{"compound": "orthorhombic MnPdPtNi", "space_group": "Pmmm", "method": "DFT (PBE)", "remark": "doubtful", "magnetic moment [μB/atom]": 1.19}
{"compound": "Fe2CoPt5Ni2", "space_group": "P4mm", "system": "+1% biaxial strain in the (100) plane, other dimensions held", "method": "DFT (PBE)", "magnetic moment [μB/atom]": 1.10}
{"compound": "V3MoO6", "space_group": "R3", "system": "+2.4% uniaxial strain along [0001]", "method": "AM05", "magnetic moment [μB/atom]": 0.31}
{"compound": "RhCo", "space_group": "P-6m2", "system": "+1.2% biaxial strain in the (10-10) plane", "method": "DFT (PBE)", "magnetic moment [μB/atom]": 1.25}
{"compound": "half-Heusler MnPtSn", "space_group": "F-43m", "system": "+2% biaxial strain in the (111) plane", "method": "DFT (PBE)", "magnetic moment [μB/atom]": 1.20, "experimental value": "unstrained MnPtSn (C1b, F-43m): saturation moment per atom 1.17 μB"}
{"compound": "tetragonal VZn2Ge", "space_group": "P4/mmm", "method": "DFT (PBEsol)", "magnetic moment [μB/atom]": 0.15}
{"compound": "tetragonal LaMnAg2", "space_group": "P4/mmm", "method": "DFT-LDA", "magnetic moment [μB/atom]": 1.02}
{"compound": "trigonal NiFe2", "space_group": "P-3m1", "method": "DFT (PBEsol)", "magnetic moment [μB/atom]": 1.88}
{"compound": "rhombohedral BiFeO3", "space_group": "R3m", "method": "r2SCAN meta-GGA", "magnetic moment [μB/atom]": 0.87, "experimental value": "BiFeO3 (perovskite): saturation moment per atom 0.01 μB (in a saturating field, 5 K, weak ferromagnetism of canted antiferromagnet, epitaxial film, SQUID magnetometry)"}
{"compound": "Cr4S3OBr4", "system": "sheet, +0.5% biaxial strain in its plane", "method": "PBE+U", "magnetic moment [μB/atom]": 1.00}
{"compound": "monoclinic NaLi3Cr2O6", "space_group": "P2/c", "method": "PBE+U", "magnetic moment [μB/atom]": 0.00}
{"compound": "orthorhombic MgFe2P", "space_group": "Pnma", "method": "DFT (PBE)", "magnetic moment [μB/atom]": 0.85}
{"compound": "monoclinic MnCoB2P2", "space_group": "Pm", "method": "DFT (PBEsol)", "magnetic moment [μB/atom]": 0.12}
{"compound": "Nb2TiVO8", "space_group": "Cm", "system": "-2.4% biaxial strain in the (001) plane", "method": "DFT (PBEsol)", "magnetic moment [μB/atom]": 0.17}
{"compound": "Pb2FeNbO6", "space_group": "Fm-3m", "system": "at 5 GPa", "method": "PW91", "magnetic moment [μB/atom]": 0.46}
{"compound": "ZrMn6Sn6", "space_group": "P6/mmm", "method": "r2SCAN meta-GGA", "magnetic moment [μB/atom]": 1.08}